Calculated properties

* gas-phase ligand-exchange reaction AlH(CH<sub>3</sub>)Cl + BH<sub>3</sub> → AlH<sub>2</sub>Cl + BH<sub>2</sub>CH<sub>3</sub>: PBE0-D3(BJ)//ωB97X-D3(BJ) (remark: not checked against measurements) reaction enthalpy at 298 K -8.8 kJ/mol
* low quartz (SiO<sub>2</sub>), hafnium-on-silicon substitution neighboring a fluorine-on-oxygen substitution, spin state with total moment 1 μB for defect charge 0 and 0 μB for defect charge -1, metastable form of the defect at charge 0: HSE06 (remark: one charge is never the lowest (negative U); it has rearranged away from the named sites; such values missed their lab check) relaxation energy (charge 0, from the geometry of charge -1) 1.92 eV, relaxation energy (charge -1, from the geometry of charge 0) 3.09 eV
* amorphous In-Ga-Zn oxide (In:Ga:Zn = 1:4:1), O atom (bonded to 2 Ga and 1 Zn; 3.03 Å from the defect) at an O vacancy holding two H (charge +2; as one H on metal and a hydroxyl; the missing O was bonded to 1 In, 1 Ga and 2 Zn; nearest metals Zn at 1.9 Å, Zn at 2.0 Å, Ga at 2.2 Å, In at 2.4 Å and Ga at 3.5 Å): HSE06 on r2SCAN geometries (remark: such values missed their lab check; a learned potential made the glass; the structure isn't a minimum in HSE06) quadrupole coupling C_Q of ¹⁷O 4.01 MHz
* MoCl<sub>5</sub> on Ge(100)-(2×1) with each dimer atom capped by a single H, non-dissociative adsorption, θ = 0.78 nm⁻²: HSE06-D3//r2SCAN+rVV10 (remark: not checked against measurements; the gap nearly closes, so it's sensitive to the cell and method) adsorption energy (negative if bound) -1.08 eV